Calculated properties

compound; symmetry; system; functional; remark; result
clean (100) surface of TiN; -; "reaction Ru(PhEt)(Et-chd) → Ru(PhEt)* + Et-chd* (Ru(PhEt)(Et-chd) = (1-ethyl-1,4-cyclohexadiene)(ethylbenzene)ruthenium) at a full inhibitor layer of butanethiol (bound by BuSH → C4H9S* + ½ H2; 5.6 per nm²), in-plane cell area 1.78 nm², pressure of the gas 10 Pa"; transition-state theory on r²SCAN+rVV10; "not checked against measurements; from a constrained structure, not a true saddle; its electronic state is in doubt; the final products' energy is unknown; the inhibitors move aside, over an unknown barrier; the reference layer relaxed to a lower form; with estimated vibrations"; "log10(r_net / s⁻¹) per site at 150 °C, competing reactions neglected -96.6; log10(r_net / s⁻¹) per site at 250 °C, competing reactions neglected -78.4; log10(r_net / s⁻¹) per site at 350 °C, competing reactions neglected -66.0"
gas-phase MoO2F2 + AlI3 ligand-exchange product complex before dissociation into MoO2FI and AlFI2; -; 2S+1 = 1; ωB97X-D3(BJ); -; "length of the Mo–F bond that is cleaved in the reaction 2.35 angstrom; Mo–F Mayer BO (bond cleaved in the reaction) 0.23; length of the Al–I bond that is cleaved in the reaction 4.08 angstrom; Al–I Mayer BO (bond cleaved in the reaction) 0.00; Mo-I bond distance (bond that forms during the reaction) 2.55 angstrom; Mayer bond index of the Mo-I bond that the reaction creates 1.34"
gaseous P(OMe); -; name: methoxophosphorus; r²SCAN-D4//ωB97X-D3(BJ); the singlet is spin-contaminated, so the true gap is probably about twice this; ΔE_elec(singlet − triplet) 0.25 eV
wurtzite gallium(III) nitride; P63mc, No. 186; Pt_i, charge +2, atom: Pt with 3 N at 1.81 to 2.19 Å and 4 Ga at 2.32 to 2.66 Å, part of the defect; r2SCAN; -; ground-state Bader charge of Pt 0.12 e
gaseous ScCl3(CO); -; -; PBE0-D3(BJ); -; "μ 2.13 D; HOMO eigenvalue -9.04 eV; theoretical H-L gap 5.91 eV; zero-point vibrational correction 28.4 kJ mol⁻¹; S° at T = 298 K 396 J/(mol K); harmonic wavenumber of the strongest infrared band 467 1/cm"
amorphous TiO2 with 4.1 OH per 100 Å² of surface; -; "reaction O-H* + TiCl4 → O-TiCl3* + HCl at a full inhibitor layer of acetic acid (bound by AcOH + OH* → C2H3O2* + H2O; 4.1 per nm²), less one molecule per cell,, slab cell with a surface area of 1.46 nm²"; r²SCAN+rVV10; "not checked against measurements; one patch of a glass that a learned potential made"; "TS energy relative to separated reactants -0.44 eV; activation barrier from the adsorbed state 0.38 eV; inhibitor-induced shift in transition-state energy (inhibited minus uninhibited surface, each at its best site) 0.63 eV; ΔE_rxn (separated reactants → adsorbed products) -0.81 eV; reaction energy from the separated reactants to the separated products -0.49 eV"
CaMgSi2O6 in non-crystalline form; -; reaction Si-O + H2O → Si-OH + H-O of one molecule with one Si-O bond, at one 1.61 Å bond between the attacked Si (bonded to 4 O) and the leaving O (bonded to 1 Si and 3 Ca, at 94°, 105° and 136° to the bond), selected for its low transition state; transition-state theory on r²SCAN+rVV10; "not checked against measurements; a learned potential made the glass; other bonds change too; the search is unsure in glasses with a metal; the highest of 2 saddles; includes the molecule's move from another atom, where it may react more easily; the attacked bond doesn't fully break; no tunnelling or back reaction"; "log₁₀ k (k in s⁻¹, from the reactant complex, 400 °C) 5.4; log₁₀ k (k in s⁻¹, from the reactant complex, 900 °C) 8.7"
isolated Ga⁰–Os⁰ atom pair; -; unrestricted formalism, lowest electronic state obtained; scalar-relativistic r²SCAN; -; "⟨S**2⟩ at r = 0.8 Å 0.76; ⟨S**2⟩ at r = 0.9 Å 0.76; ⟨S**2⟩ at r = 1 Å 0.76; ⟨S**2⟩ at r = 1.1 Å 0.76; ⟨S**2⟩ at r = 1.2 Å 0.76; ⟨S**2⟩ at r = 1.3 Å 0.76"
bare (0001)-oriented ruthenium surface; -; "Si atom (in C3H9Si; bonded to 3 C, and to 3 Ru of the surface) of reacted SiMe3Cl (split into C3H9Si (on Ru) and Cl (on Ru)), surface coverage 0.99 nm⁻²"; PBEsol ΔSCF on r²SCAN+rVV10 geometries; "its lab check passed, but had no case like this; other products may be lower"; Si 2p3/2 core-electron binding energy (CEBE) from EF on a scale anchored to one measured line 99.72 eV
hydroxylated α-Al2O3(0001), with 15.3 bridging OH per nm²; -; "surface O atom (bonded to H and 2 Al, and to Zr of the adsorbate; donating 2 H bonds to O; 0.1 Å above the adsorbate-free surface's top heavy atom; one of 2 alike) beside the adsorbed product of the step O-H* + ZrCp(NMe2)3 → O-Zr(C5H5)(NMe2)2* + HNMe2, coverage 0.73 per nm²"; HSE06 ΔSCF on r²SCAN+rVV10 geometries; "its lab check passed, but had no case like this; the product may have lower forms"; "O 1s XPS binding energy referred to the vacuum level of the surface before adsorption and calibrated to a single measured peak 535.62 eV; O 1s core-level shift with respect to the substrate line 1.46 eV"
gaseous WSF4; -; name: tetrafluorosulfidotungsten; ωB97X-D3(BJ); -; "net atomic charge of tungsten in the Hirshfeld scheme 0.82 e; net atomic charge of sulfur in the Hirshfeld scheme -0.08 e; charge on each fluorine atom by Hirshfeld partitioning -0.19 e"
the gas-phase reaction TaI3 → TaI2 + I; -; -; a collision-limit estimate on PBE0-D3(BJ); "not checked against measurements; a ground state's spin is unsure"; "upper bound on log10(k∞/s⁻¹) at 200 °C -19.7; upper bound on log10(k∞/s⁻¹) at 300 °C -13.6; upper bound on log10(k∞/s⁻¹) at 400 °C -9.3"
bond-breaking step H2O* → OH* + H* on oxygen-precovered iridium (111), 5.8 O nm⁻²; -; lateral cell area: 1.03 nm²; rev-vdW-DF2; not checked against measurements; reaction energy with each species adsorbed separately 0.46 eV
Si(100)-(2×1):H with H–Si–Si–H dimers; -; "Cl atom (in Cl2HMoO; bonded to Mo; one of 2 alike) of reacted MoO2Cl2 (split into Cl2HMoO (with H from the slab, on Si) and O (on Si)), surface coverage 0.85 nm⁻²"; r²SCAN ΔSCF on r²SCAN+rVV10 geometries; "not checked against measurements; other products may be lower"; Cl 2p3/2 CLS in the initial-state approximation, relative to Cl bonded to Mo in isolated MoO2Cl2 molecules -0.79 eV
4H-silicon carbide; -; F_C, polytype: 4H, site: C (hexagonal), charge: +3 e; HSE06; rough, as a distortion around the defect is nearly unstable; "minimum principal value of the onsite force-constant tensor Φii of the fluorine atom 3.2 eV/Å²; on-site IFC of F (intermediate axis) 3.5 eV/Å²; on-site force constant of F along the stiffest direction 4.3 eV/Å²"
zincblende gallium(III) arsenide; F-43m, No. 216; B_As, -2 charge state, 1 × 10²⁰ defects per cm³, excluding phonon scattering by free carriers; r²SCAN + T-matrix and Boltzmann transport; "this method missed its lab check on dopants that give free carriers; the defect's scattering is probably a little low"; "κ_lat(200 K) 46.4 W m-1 K-1; κ_lat(400 K) 24.0 W m-1 K-1; κ_lat(600 K) 16.0 W m-1 K-1"
a-MoO3 surface (4.1 OH nm⁻²) representing the native oxide of molybdenum; -; reaction HfCpCl3 → Hf(C5H5)Cl2* + Cl* (HfCpCl3 = trichloro(cyclopentadienyl)hafnium), in-plane cell area 1.46 nm², pressure of the gas 10 Pa; transition-state theory on optB88-vdW//r²SCAN+rVV10; "r2SCAN+rVV10 missed its lab check on sticking probabilities; from a constrained structure, not a true saddle; one patch of a glass that a learned potential made; with estimated vibrations"; log10 of the rate constant from the adsorbed state in s⁻¹ at 250 °C 6.5
gas-phase reaction NbBr2 → NbBr + Br; -; -; a collision-limit estimate on ωB97M-V//PBE0-D3(BJ); not checked against measurements; "upper bound on log10(k∞/s⁻¹) at 200 °C -29.5; upper bound on log10(k∞/s⁻¹) at 300 °C -21.6; upper bound on log10(k∞/s⁻¹) at 400 °C -16.0"
gas-phase reaction BMe2(nPr) → BMe2 + nPr; -; -; ωB97M(2)//PBE0-D3(BJ); not checked against measurements; bond dissociation enthalpy (BDE) at 298 K 425.4 kJ mol⁻¹
amorphous phase of InGaZnO4 (270 K/ps quench); -; "O atom (neighbours Ga at 1.85 Å (which has 4 O), Ga at 1.96 Å (4 O), Zn at 2.00 Å (4 O); 2.29 Å from the defect) at an O vacancy (charge +2; the missing O was bonded to 1 In, 1 Ga and 1 Zn; nearest metals In at 1.9 Å, Zn at 2.0 Å, Ga at 2.5 Å, Ga at 3.1 Å and Ga at 3.3 Å)"; r²SCAN with a full core hole; "such values missed their lab check; a learned potential made the glass"; "chemical shift of the O K absorption edge onset vs. the same atom with the defect absent 0.04 eV; change in oxygen K-edge X-ray absorption centroid energy from that of the same atom without the defect -0.05 eV"
Si dangling bond back-bonded to three C atoms near the interface of SiO2 on the polar faces of 4H-SiC (model 2); -; 0.7 Å into the 4H-SiC from interface 1, the Si face, (0001), of 4H-SiC against SiO2, total charge 0, reaction: Si• + H2 → Si-H + H; RPBE + transition-state theory with a kT/h prefactor; "one path at one site in one model; no saddle lies above both ends; the same calculation in HSE06 missed its lab check"; "log10 of the forward rate constant (s⁻¹) from the ZPE-corrected barrier at 125 °C 5.9; log10 of the forward rate constant (s⁻¹) from the ZPE-corrected barrier at 400 °C 9.0"
c-boron phosphide; -; Ni_i, using elemental reference phases for the atomic chemical potentials; rev-vdW-DF2 with HSE06 band edges; "a lower state may be missing; not checked against measurements"; "ΔHf (EF = E_VBM + Eg/2) 2.77 eV; thermodynamically stable charge state at EF = E_VBM + Eg/2 0.00 e"
Al3Pd2; P-3m1, No. 164; Pd_i; PBEsol; the same calculation in r2SCAN missed its lab check on diffusion in compounds; "migration barrier perpendicular to the c axis 2.08 eV; basal-plane diffusion activation energy Q, E_f + Em, stoichiometric composition at 300 °C 2.56 eV"
gaseous MoMeF4⁻; -; triplet, anion of: tetrafluoro(methyl)molybdenum; ωB97X-D3(BJ); -; "net atomic charge of molybdenum in the Hirshfeld scheme 0.68 e; q_Hirshfeld(CH₃) -0.24 e; charge on each fluorine atom by Hirshfeld partitioning -0.36 e; Hirshfeld atomic spin population of molybdenum 1.69; integrated Hirshfeld spin density on the methyl group 0.06; Hirshfeld ρs per F atom 0.06"
peroxide state of self-trapped holes (charge +2) in amorphous In-Ga oxide with cation ratio In:Ga = 2:1; -; charge +2, as a peroxide ion, with O bonded to In at 2.12 Å, In at 2.32 Å, and O bonded to In at 2.14 Å, In at 2.19 Å; r2SCAN; a learned potential made the glass; "oxygen–oxygen bond length 1.477 angstrom; maximum harmonic wavenumber ν̃_max of the defect atoms, host held fixed 877 1/cm; mean q_Bader of that O -0.69 e"
adlayer of EtCp on Ni/Si-terminated NiSi(111); -; lateral cell area: 1.16 nm²; rev-vdW-DF2; "not checked against measurements; a forced packing, past saturation"; average formation energy per adsorbate at a coverage of 5.2 nm⁻², relative to gas-phase CH4 and H2 6.86 eV
isolated Fe⁰–Ta⁰ atom pair; -; lowest state found, referenced to the free atoms; scalar-relativistic MP2; "not checked against measurements; lacks spin-orbit coupling, which matters here; less sure, as one determinant describes the pair poorly; far from CCSD(T), as second order isn't enough"; "interaction potential at an internuclear distance of 1.6 Å -4.948 eV; interaction potential at an internuclear distance of 1.8 Å -4.525 eV"
a-InZnO (In:Zn = 1:3); -; "O atom (neighbours Zn at 1.91 Å (which has 3 O), Zn at 2.00 Å (4 O), Zn at 2.01 Å (4 O), In at 2.14 Å (5 O); 3.08 Å from the defect) at an O vacancy (charge +2; the missing O was bonded to 2 In and 2 Zn; nearest metals In at 2.2 Å, Zn at 2.5 Å, Zn at 2.5 Å, In at 2.7 Å and In at 3.2 Å), broadening = 1 eV, energy calibrated to expt. ZnO peak"; LAK with a full core hole on r²SCAN geometries; "not checked against measurements; a learned potential made the glass"; "peak absorption cross section at the oxygen K edge (1st peak out of 2) 1.07 Mb; O K-edge absorption cross section at the 2nd of 2 peaks 0.60 Mb"
the Σ11 (7 7 10)/(1 1 14)[1-10] asymmetric tilt grain boundary in bcc W; -; -; r2SCAN; -; d_min(W-W) 2.49 angstrom
Mo (110), bare; -; reaction benzotriazole → C6H4N3* + H* (by C-H scission), in-plane cell area 1.12 nm², pressure of the gas 10 Pa; transition-state theory on rev-vdW-DF2//r²SCAN+rVV10; "this method missed its lab check on sticking probabilities; assumes that the H is carried off; with estimated vibrations"; "log10(r_net / s⁻¹) per site at 150 °C, competing reactions neglected 4.3; log10(r_net / s⁻¹) per site at 250 °C, competing reactions neglected 4.3; log10(r_net / s⁻¹) per site at 350 °C, competing reactions neglected 4.3; log10(r_net / s⁻¹) per site at 450 °C, competing reactions neglected 4.3"
Pca2₁ HfO2 with 6.25% Y on cation sites, compensated by vacancies on 1.56% of O sites; -; film orientation (111), 0% biaxial strain, Hf30Y2O63 simulation cell, one quasi-random structure; r²SCAN+rVV10; -; "mean Y charge state from Bader partitioning, positive for electron loss 2.24 e; mean Hf charge state from Bader partitioning, positive for electron loss 2.73 e; mean O charge state from Bader partitioning, positive for electron loss -1.37 e"
amorphous HfO2 with 6.7 OH per 100 Å² of surface; -; reaction RuCp2 → Ru(C5H5)* + C5H5* (RuCp2 = bis(cyclopentadienyl)ruthenium), slab cell with a surface area of 1.19 nm²; ωB97M-V//r²SCAN+rVV10; "r2SCAN+rVV10 missed its lab check on barriers; a higher saddle may lie on the way; a lower path may exist; crowded by its periodic images; one patch of a glass that a learned potential made; the saddle covers only part of the step; the saddle may be that of another motion"; "activation barrier from the adsorbed state 2.88 eV; TS energy relative to separated reactants 1.73 eV"